Simulation summary

HSE06 predicts that a neutral O vacancy (6-fold site) in Mg6MnO8 (Fm-3m) (30-atom cell) has a mean outward shift of the defect site's first shell of neighbours of 0.010 Å and a largest shift of a host atom of 0.013 Å.
r2SCAN predicts that a neutral missing copper atom (next to 3 Al and 9 Cu) in Ag2Cu3Al2 (R3m, no. 160) (28-atom host supercell) has a mean outward shift of the defect site's first shell of neighbours of -0.025 Å and a largest shift of a host atom of 0.074 Å.
r2SCAN gives a neutral missing platinum atom (next to 3 In and 3 Pt) in Ba2Pt4InSn (P-3m1, no. 164) (32-atom host supercell) a mean outward shift of the defect site's first shell of neighbours of -0.028 Å and a largest shift of a host atom of 0.184 Å.
r2SCAN gives a neutral missing yttrium atom (site 1 of 2) in Y6As5S (C2/m, no. 12) (36-atom host supercell) a mean outward shift of the defect site's first shell of neighbours of 0.049 Å and a largest shift of a host atom of 0.131 Å.
r2SCAN predicts that a neutral missing arsenic atom in ordered NbAs0.25P0.75 (Pc, no. 7) (32-atom host supercell) has a mean outward shift of the defect site's first shell of neighbours of -0.016 Å and a largest shift of a host atom of 0.061 Å.
r2SCAN predicts that neutral antisite iridium on the tellurium sublattice in Zr6IrTe2 (P31m, no. 157) (27-atom host supercell) has a mean outward shift of the defect site's first shell of neighbours of -0.107 Å and a largest shift of a host atom of 0.175 Å.
r2SCAN predicts that a neutral missing oxygen atom (site 4 of 7) in MgCd2Zn4O7 (Cm, no. 8) (42-atom host supercell) has a mean outward shift of the defect site's first shell of neighbours of -0.040 Å and a largest shift of a host atom of 0.317 Å.
r2SCAN gives a neutral missing germanium atom (next to 3 Ge and 1 Si) in ordered Si0.5Ge0.5 (Imm2, no. 44) (32-atom host supercell) a mean outward shift of the defect site's first shell of neighbours of -0.143 Å and a largest shift of a host atom of 0.265 Å.
r2SCAN predicts that neutral antisite iridium on the calcium sublattice in Ca2IrO4 (Cmmm, no. 65) (28-atom host supercell) has a mean outward shift of the defect site's first shell of neighbours of -0.230 Å and a largest shift of a host atom of 0.242 Å.
r2SCAN gives a neutral missing selenium atom (next to 1 Ag and 3 Cd) in AgCd2GaSe4 (Cm, no. 8) (32-atom host supercell) a mean outward shift of the defect site's first shell of neighbours of -0.652 Å and a largest shift of a host atom of 1.229 Å.
r2SCAN predicts that neutral antisite lanthanum on the tin sublattice in La2SnGe2 (P4/mbm, no. 127) (30-atom host supercell) has a mean outward shift of the defect site's first shell of neighbours of -0.097 Å and a largest shift of a host atom of 0.177 Å.
r2SCAN predicts that a neutral missing platinum atom in WPt4Cu3 (C2/m, no. 12) (32-atom host supercell) has a mean outward shift of the defect site's first shell of neighbours of -0.057 Å and a largest shift of a host atom of 0.082 Å.
PBEsol gives a neutral W vacancy (4-fold site) in KNdW2O8 (C2/m) (24-atom cell) a mean outward shift of the defect site's first shell of neighbours of -0.611 Å and a largest shift of a host atom of 1.311 Å.
r2SCAN gives neutral antisite silicon on the iron sublattice in CaFe2SiP (I4mm, no. 107) (25-atom host supercell) a mean outward shift of the defect site's first shell of neighbours of 0.157 Å and a largest shift of a host atom of 0.175 Å.
r2SCAN predicts that a neutral missing aluminum atom (site 1 of 5) in ordered In0.125Al0.875N (Cm, no. 8) (32-atom host supercell) has a mean outward shift of the defect site's first shell of neighbours of 0.240 Å and a largest shift of a host atom of 0.289 Å.
PBEsol predicts that a neutral missing selenium atom (next to 3 Bi) in BiGaSe3 (P-1, no. 2) (30-atom host supercell) has a mean outward shift of the defect site's first shell of neighbours of 0.004 Å and a largest shift of a host atom of 0.290 Å.